Crystal & System & Method & Remark & Nuclear quadrupole coupling constant C_Q of ⁶⁷Zn [MHz] \\
\hline
InGaZnO$_4$ in a low-density amorphous state at 5.24 g/cm³ & Zn atom (bonded to 4 O; 3.35 Å from the defect) at an O vacancy holding one H (charge +1; as H on metal; the missing O was bonded to 1 In, 1 Ga and 1 Zn; nearest metals Ga at 1.5 Å, Zn at 2.4 Å, In at 3.3 Å, Zn at 3.4 Å and Zn at 3.4 Å) & HSE06 on r2SCAN geometries & such values missed their lab check; a learned potential made the glass & -22.2 \\